DFT results

GePdTe4 in P2/m by HSE06 -> computed VBM–CBM gap 0.00 eV
BaSr2O3 (barium strontium oxide) in P-3m1 by r2SCAN -> ρ_calc 5.400 g/cm³, average nearest-neighbor distance ⟨dNN⟩ 2.625 Å, lattice parameter along the a axis 3.731 Å, c 9.195 Å, mean bond length between the O site and its 6 nearest neighbours 2.645 Å
InCu2Bi intermetallic in Pm, at a pressure of 8 GPa by PET-OMat-S (machine-learned potential) -> average volume per atom 18.0 A^3/atom
YIrInGa4 intermetallic in P4/mmm by PBEsol -> heat of formation -0.56 eV per atom
KCaBr3 (potassium calcium bromide) in Cmcm, ε_biax = -2.25% in the (001) plane by PBEsol (remark: without LO-TO splitting) -> top zone-centre optical mode 222 cm^-1
BaNa2Y intermetallic in P4/mmm by HSE03 (remark: doubtful: it relaxed to a cell whose proportions differ from the given one's by over 8%) -> average volume per atom 41.4 A^3/atom
Ag2AlBSe4 in I-4 by LDA -> electron effective mass 0.12 m_e
Ba3Bi2 intermetallic in P-3m1 by PBEsol -> lowest zone-center optical phonon frequency (negative if imaginary) 48.59 cm^-1
Ru2Al intermetallic in P-3m1 by PBEsol+DMFT (remark: not the ground state) -> maximum PM-phase persistent d-shell moment 1.217 μ_B, largest equal-time local magnetic moment of any d shell 1.890 μ_B
BaCuZnIn intermetallic in R3m by vdW-DF3-opt2 (remark: doubtful: it includes the strain energy of another functional's geometry) -> heat of formation -0.20 eV per atom
Cr2IrAu5 intermetallic in I4/mmm by PBEsol+DMFT -> maximum PM-phase persistent d-shell moment 4.306 μ_B, largest equal-time local magnetic moment of any d shell 4.396 μ_B
Zr2TiVN4 (zirconium titanium vanadium nitride) in I4/mmm by r2SCAN (remark: not the ground state; doubtful) -> heat of formation -1.76 eV per atom